Computed values

the product complex for the gas-phase ligand-exchange reaction SiHCl3 + AlI3 → SiCl3I + AlHI2 (in the singlet electronic state) was studied in ωB97X-D3(BJ), where its r(Al–H) for the bond made in the reaction equals 1.63 Å and its Mayer bond order of the Al–H bond formed in the reaction equals 0.55.
Within rev-vdW-DF2, an ordered monolayer of the thiol C2H6S (R-SH → RS* + ½ H2, R = ethyl) on bare Cu(111) surface (molecular coverage 3.64 nm⁻², 1 per periodic cell) (remark: this kind of calculation missed its lab check; without the metal adatoms that real thiolates bind; such changes were mostly too negative) is found to have an overlayer-induced change in work function ΔW of -1.10 eV.
Within transition-state theory on rev-vdW-DF2 on r²SCAN+rVV10 geometries, one H2O molecule in hydrogenated a-SiCN containing 21 atom % H (Si46N32C26H28 supercell) (remark: not checked against measurements; the glass is a bond-switching model; may hold only below about 10^1 Pa; for the intact gas, which may also react with the glass; may be too low, as a cell with no path isn't counted; uncertain by an order of magnitude or more; a real film may be far more permeable; in some cells a lower path may be missing) is found to have a decadic logarithm of the gas permeability coefficient in mol/(m s Pa), low-concentration limit, 25 °C, median of 4 model cells of -36.1.
Within HSE06 on r²SCAN geometries, an O atom (bonded to 4 Ga; to 3 Ga without the defect; 3.44 Å from the defect) at an O vacancy (charge 0; the missing O was bonded to 3 Ga; nearest metals Ga at 1.5 Å, Ga at 1.6 Å, Ga at 2.2 Å, Ga at 3.4 Å and Ga at 3.7 Å) in non-crystalline Ga-Zn oxide of metal composition Ga:Zn = 5:1 (remark: such values missed their lab check; a learned potential made the glass) is found to have a ¹⁷O C_Q of 2.03 MHz.
Substitutional carbon on the boron site (CB) in zinc-blende boron nitride (q = -1, C displaced from the lattice site after relaxation) was studied in HSE06, where its d(C–N) for the nearest N atom among the neighbours of C and of its original site equals 1.47 Å, its C–N bond-stretching force constant (closest N atom among the neighbours of C and of its original site) equals 19.3 eV/Å², its interatomic distance from C to each of its 2nd to 3rd nearest N among the neighbours of C and of its original site equals 1.48 Å, its spring constant for stretching between carbon and each of the 2nd through 3rd closest nitrogen atoms adjacent to it or to its initial position equals 16.3 eV/Å², its d(C–B) for the nearest B atom among the neighbours of C and of its original site equals 1.61 Å and its C–B bond-stretching force constant (closest B atom among the neighbours of C and of its original site) equals 11.1 eV/Å².
a short-circuited W(110)/Hf0.5Zr0.5O2(001)/W(110) capacitor with a polar Pca2_1 film (8 cation planes thick, ordered alloy, bcc W strained to fit the film, abrupt single-domain model, polarization counted from cubic fluorite, with 1/2 O added and 1/2 H added for each outermost cation at its top interface, polarized toward the top interface) was studied in LDA on r²SCAN+rVV10 geometries (remark: the same calculation in HSE06 missed its lab check), where its conduction-band offset from the electrode Fermi level (P away from the interface) equals 1.26 eV, its E_C − E_F at the interface that the polarisation points towards equals 1.35 eV, its p-type Schottky barrier with polarisation pointing away from the interface equals 2.74 eV and its hole Schottky barrier height with polarization pointing toward the interface equals 2.65 eV.
Within ωB97M-V//ωB97X-D3(BJ), gaseous V(NEtMe)3 (name: tris(ethylmethylamido)vanadium) (remark: the singlet is spin-contaminated, so the true gap is probably about twice this) is found to have a relative electronic energy of the singlet (triplet = 0) of 0.46 eV.
The etch step Cl2(g) → Cl (on 1 O and 1 Zr) + Cl (on 2 Zr) (Cl2 breaking its Cl-Cl bond) on bare monoclinic ZrO2(-111) (1.33 nm² cell) was studied in RPBE//r²SCAN+rVV10 (remark: not checked against measurements), where its adsorption energy of the reactant in the initial state, negative when bound equals -0.03 eV and its E(product) − E(separated reactants) equals -0.17 eV.